r²SCAN + spin-orbit coupling predicts that holes in Cu2InGaS4 (space group I-4) (remark: The undoped crystal's own electrons and holes change the coefficient by 10 μV/K or more up to 10¹⁹ per cm³ at 900 K, and the second set's often at heavier doping and lower temperature too. Those values hang on the gap, and on giving electrons and holes the same relaxation time. r2SCAN usually makes a gap too narrow. HSE06 gives these bands a gap of 1.67 eV) has a Seebeck coefficient S at T = 300 K and doping concentration 1e+18 cm⁻³ of 601 μV/K, a Seebeck coefficient S at T = 300 K and doping concentration 1e+19 cm⁻³ of 406 μV/K, a Seebeck coefficient S at T = 300 K and doping concentration 1e+20 cm⁻³ of 228 μV/K and a Seebeck coefficient S at T = 300 K and doping concentration 1e+21 cm⁻³ of 87 μV/K.